Task: estimate the transition-state theory on r2SCAN+rVV10 result for the reaction Y(MeCp)3 → Y(MeCp)2* + MeCp* (Y(MeCp)3 = tris(methylcyclopentadienyl)yttrium) at a full inhibitor layer of butanethiol (bound by BuSH → C4H9S* + ½ H2; 5.6 per nm²) on clean TiN(100) surface (1.78 nm² supercell, gas pressure 10 Pa) (remark: not checked against measurements; a structure isn't fully relaxed; a surface atom is drawn up, over an unknown barrier; from a constrained structure, not a true saddle; its electronic state is in doubt; the final products' energy is unknown; the reference layer relaxed to a lower form; with estimated vibrations).
Answer: log₁₀ of the net reaction rate per surface site (s⁻¹) at 150 °C, side reactions ignored -93.1, log₁₀ of the net reaction rate per surface site (s⁻¹) at 250 °C, side reactions ignored -75.8 and log₁₀ of the net reaction rate per surface site (s⁻¹) at 350 °C, side reactions ignored -64.0

Q: What does transition-state theory on optB88-vdW//r2SCAN+rVV10 give for the reaction O-H* + ZnEt2 → O-ZnEt* + C2H6 (ZnEt2 = diethylzinc) at a full inhibitor layer of (dimethylamino)trimethylsilane (bound by SiMe3(NMe2) + H* → SiC3H9* + C2H7N; 2.5 per nm²), less one molecule per cell, on amorphous HfO<sub>2</sub> with 6.7 OH per 100 Å² of surface (1.19 nm² supercell, gas pressure 10 Pa) (remark: not checked against measurements; one patch of a glass that a learned potential made; with estimated vibrations)?
A: The log₁₀ of the net reaction rate per surface site (s⁻¹) at 150 °C, side reactions ignored is 4.4, the log₁₀ of the net reaction rate per surface site (s⁻¹) at 250 °C, side reactions ignored is 4.3 and the log₁₀ of the net reaction rate per surface site (s⁻¹) at 350 °C, side reactions ignored is 4.2.

Task: estimate the transition-state theory on rev-vdW-DF2//r2SCAN+rVV10 result for the reaction O-H* + MoCl5 → O-MoCl4* + HCl at a full inhibitor layer of (dimethylamino)dimethyl(octyl)silane (bound by SiMe2(nOct)(NMe2) + H* → SiC10H23* + C2H7N; 2.8 per nm²), less one molecule per cell, on amorphous SiO<sub>2</sub> with 4.1 OH per 100 Å² of surface (1.45 nm² supercell, gas pressure 10 Pa) (remark: not checked against measurements; one patch of a glass that a learned potential made; the reference layer relaxed to a lower form; the slab has a lower form; with estimated vibrations).
Answer: log₁₀ of the net reaction rate per surface site (s⁻¹) at 250 °C, side reactions ignored -3.1, log₁₀ of the net reaction rate per surface site (s⁻¹) at 400 °C, side reactions ignored -2.9 and log₁₀ of the net reaction rate per surface site (s⁻¹) at 550 °C, side reactions ignored -2.7

Q: What does transition-state theory on r2SCAN+rVV10 give for the reaction MoO2Cl2 → MoOCl2* + O* on Cu(100) with 0.5 ML Cl in fourfold hollows, c(2×2) (1.01 nm² supercell, gas pressure 10 Pa) (remark: this method missed its lab check on sticking probabilities; the product can fall back, so it assumes a further step that takes 1 s; with estimated vibrations)?
A: The log₁₀ of the net reaction rate per surface site (s⁻¹) at 150 °C, side reactions ignored is -29.7, the log₁₀ of the net reaction rate per surface site (s⁻¹) at 250 °C, side reactions ignored is -26.4, the log₁₀ of the net reaction rate per surface site (s⁻¹) at 350 °C, side reactions ignored is -24.1 and the log₁₀ of the net reaction rate per surface site (s⁻¹) at 450 °C, side reactions ignored is -22.5.

Task: estimate the transition-state theory on optB88-vdW//r2SCAN+rVV10 result for the reaction Hf(NMe2)4 → C8H23HfN4* + H* (by C-H scission; Hf(NMe2)4 = tetrakis(dimethylamido)hafnium) at a full inhibitor layer of imidazole (bound by imidazole → C3H3N2* + ½ H2; 6.1 per nm²), less one molecule per cell, on clean W(110) (1.48 nm² supercell, gas pressure 10 Pa) (remark: not checked against measurements; a product has no bond to the surface, and might desorb; assumes that the H is carried off; the inhibitors move aside, over an unknown barrier; with estimated vibrations).
Answer: log₁₀ of the net reaction rate per surface site (s⁻¹) at 150 °C, side reactions ignored -15.7, log₁₀ of the net reaction rate per surface site (s⁻¹) at 250 °C, side reactions ignored -14.0 and log₁₀ of the net reaction rate per surface site (s⁻¹) at 350 °C, side reactions ignored -12.8

Task: estimate the transition-state theory on rev-vdW-DF2//r2SCAN+rVV10 result for the reaction C8H17S* + H2 → OctSH + H* at a full inhibitor layer of 1-octanethiol (bound by OctSH → C8H17S* + ½ H2; 5.7 per nm²) on clean Ru(0001) (1.57 nm² supercell, gas pressure 10 Pa) (remark: r2SCAN+rVV10 missed its lab check on layers' densities and losses; a lower path may exist; the loss may only thin the layer).
Answer: log₁₀ of the net reaction rate per surface site (s⁻¹) at 150 °C, side reactions ignored -22.0, log₁₀ of the net reaction rate per surface site (s⁻¹) at 250 °C, side reactions ignored -16.0, log₁₀ of the net reaction rate per surface site (s⁻¹) at 350 °C, side reactions ignored -11.9 and log₁₀ of the net reaction rate per surface site (s⁻¹) at 450 °C, side reactions ignored -8.9